Cu2CdSe4 [I41/a] / r²SCAN / calculated density 6.224 g/cm3 / average nearest-neighbor distance ⟨dNN⟩ 2.415 angstrom / lattice constant a 7.060 angstrom / cell length c 11.89 angstrom / mean distance between the selenium site and the 2 closest atoms 2.363 angstrom